Calculated properties

LiGa3GeBiSb [R3m]
functional: r²SCAN+D4
shear modulus G: 34 GPa
modulus of elasticity in tension: 84 GPa